compound; method; remark; result
Sb(0001) on ZnO(11−20) (wurtzite structure); r²SCAN+rVV10; this method failed a lab check: a work of adhesion's change between two substrates; "interfacial cleavage energy 0.580 J/m^2; work of adhesion (limited to the metal's work of cohesion) 0.580 J/m^2; wetting angle θ 21.8 degrees"
W (100) (Pm3̄n)/B (011̄2) (R3̄m) interface; r²SCAN+rVV10; this method failed a lab check: work of separation; work of separation (WoS) 5.18 J/m^2
InGaP₂ (001) (P4̄m2) [zincblende (100)]/Ar (100) (Fm3̄m) interface; r²SCAN+rVV10; -; "work of separation (WoS) 0.108 J/m^2; shortest film–substrate distance 3.64 Å; interface dipole 0.135 eV"
Li (100) (Im3̄m)/NbRu (101) (P4/mmm) interface, fit 4; r²SCAN+rVV10; -; "work of separation (WoS) 2.19 J/m^2; shortest film–substrate distance 2.61 Å; ΔΦ (Li relative to NbRu) -1.45 eV"